Computed values

[SCAN+rVV10] Ir3Zn7 (space group P-1, #2), Al_Zn center (site 4 of 4), on 1 of 21 sublattice sites: N(E) within ~0.4 eV of E_F = 0.319 states/eV per atom
[DFT-LDA] Mg2Sc3Hf (space group P4/mmm): N(E) within ~0.4 eV of E_F = 1.111 states/eV per atom
[TASK] 1T-PtSe2 (space group P-3m1), Na substituting for Pt, 1 in 18: N(E) within ~0.4 eV of E_F = 0.187 states/eV per atom
[DFT-LDA] TiVSi4 (space group C2/m, #12), neutral v_Si center (next to 4 Si, 1 Ti and 3 V), supercell size: 36 atoms: N(E) within ~0.4 eV of E_F = 0.404 states/eV per atom
[HSEsol] TaMo2 (space group P-3m1, #164), neutral V_Mo center (next to 8 Mo), supercell size: 36 atoms: N(E) within ~0.4 eV of E_F = 0.513 states/eV per atom
[rMS-RPBEl] WPd12In3 (space group P4/mmm, #123): N(E) within ~0.4 eV of E_F = 0.532 states/eV per atom
[DFT (PBEsol)] Ru5Pt7 (space group Cm, #8), neutral V_Pt center (site 1 of 7), supercell size: 36 atoms: N(E) within ~0.4 eV of E_F = 1.032 states/eV per atom
[HSE06 hybrid DFT] ordered Hf0.5Ti2.5N2 (space group P-1, #2), O_N center (next to 1 Hf and 5 Ti), on 1 of 12 sublattice sites: N(E) within ~0.4 eV of E_F = 0.383 states/eV per atom
[r²SCAN+SOC] YSi2 (yttrium disilicide) (space group P6/mmm, #191), Li_Si center, dopant: Li, 6.25%: N(E) within ~0.4 eV of E_F = 0.440 states/eV per atom
[r²SCAN+D3(BJ)-ATM] Ta2W2S7Te (space group P1), neutral S vacancy (site 6 of 7), 24-atom cell: N(E) within ~0.4 eV of E_F = 0.321 states/eV per atom
[HSE12s] Sr5Al5Sn (space group P-6m2, #187), neutral B_i center, supercell size: 44 atoms: N(E) within ~0.4 eV of E_F = 0.292 states/eV per atom
[SOGGA] NbW3Mo2 (space group P4/mmm, #123), Hf_W center (next to 8 W), on 1 of 12 sublattice sites: N(E) within ~0.4 eV of E_F = 0.457 states/eV per atom
[SG4] Hf2Zr2NbS10 (space group P-3m1): N(E) within ~0.4 eV of E_F = 0.214 states/eV per atom
[r2SCAN meta-GGA] Sc5IrPt4 (space group P4/mmm, #123), neutral V_Sc center (site 2 of 3), supercell size: 40 atoms: N(E) within ~0.4 eV of E_F = 0.539 states/eV per atom
[r²SCAN+SOC] ZrMoSi4C6 (space group Pmm2, #25): N(E) within ~0.4 eV of E_F = 0.182 states/eV per atom
[DFT (PBEsol)] Ti3B2 (space group P4/mbm, #127): N(E) within ~0.4 eV of E_F = 0.946 states/eV per atom